DFT results

formula & space group & case & method & remark & result \\
\hline
beta-Ga2O3 & C2/m & Ni on Ga's site, octahedral Ga site, charge -1, 2 unpaired electrons, no free-carrier scattering, 1e20 defects/cm³ & r2SCAN + T-matrix and Boltzmann transport & this method missed its lab check on dopants that give free carriers; leaves out scattering by the defect's spin or reorientation; the longest shear waves are probably too slow & mean phonon-defect scattering rate at 1 THz (mass perturbation only) 0.0020 ns⁻¹ \\
zincblende silicon carbide & - & Hf-for-Si substitution (HfSi), neutral, 1e20 defects/cm³ & r2SCAN + T-matrix and Boltzmann transport & this method missed its lab check & mean phonon-defect scattering rate at 2 THz (mass perturbation only) 2.9 ns⁻¹; mean phonon-defect scattering rate at 3 THz (mass perturbation only) 34 ns⁻¹; mean phonon-defect scattering rate at 4 THz (mass perturbation only) 530 ns⁻¹; mean phonon-defect scattering rate at 6 THz (mass perturbation only) 150 ns⁻¹; mean phonon-defect scattering rate at 8 THz (mass perturbation only) 66 ns⁻¹; mean phonon-defect scattering rate at 12 THz (mass perturbation only) 62 ns⁻¹ \\